Simulation summary

A substitutional manganese impurity at the tin site (MnSn) in cubic tin telluride (1 out of 16) was studied in PBEsol+U+SOC, where its total spin magnetic moment of the cell equals 5 Bohr magnetons, its highest spin magnetic moment among all atomic sites equals 4.563 Bohr magnetons and its maximum magnitude of the site-projected orbital moment equals 0.013 Bohr magnetons.
tetragonal Ca4In2O(110) surface [I41/amd] (8.6 Å thin film) was studied in BEEF-vdW (remark: doubtful: it includes the strain energy of another functional's geometry), where its E_surf equals 0.8 J/m2.
The (001) surface of Na4UO5 [I4/m] (4.6 Å film) was studied in N12, where its E_surf equals 0.5 J/m2.
rhombohedral Hf3ZrC2N2(11-20) surface [R3m] (8.1 Å thin film) was studied in r²SCAN+SOC (remark: doubtful: it includes the strain energy of another functional's geometry), where its E_surf equals 3.3 J/m2.